Simulation summary

Ni2IrV2Si4 in P3m1, -1% strain applied along the [0001] axis / GGA-PBEsol / net magnetic moment μ 0.17 μ_B/atom
MoTa2S4Se2 in P-6m2 / LDA / D(E) averaged from about 0.2 eV below to about 0.2 eV above EF 0.592 states/eV per atom
Pd5SrGe2 in Immm, external pressure of 6 GPa / r²SCAN / D(E) averaged from about 0.2 eV below to about 0.2 eV above EF 0.381 states/eV per atom
Hg2Ba in Imma / PET-MAD-S 1.6 (machine-learned potential) / mean atomic volume 31.5 Å^3/atom